Computed values

compound & space group & system & theory & remark & result \\
\hline
wurtzite AlN & P6$_{3}$mc, no. 186 & H$_{\mathrm{i}}$-N$_{\mathrm{i}}$ pair, charge -1, spin 1/2, about Cs symmetry & r2SCAN on HSE06 geometries & this charge is never the stable one & summed spin population Σρ(Al) 0.04 electrons; summed spin population Σρ(H) 0.06 electrons; summed spin population Σρ(N) 0.89 electrons \\
alpha-Al$_{2}$O$_{3}$ & - & Cu$_{\mathrm{i}}$ defect, charge +2, spin 1/2, about Ci symmetry & r2SCAN on HSE06 geometries & - & summed spin population Σρ(Al) 0.00 electrons; summed spin population Σρ(Cu) 0.63 electrons; summed spin population Σρ(O) 0.37 electrons \\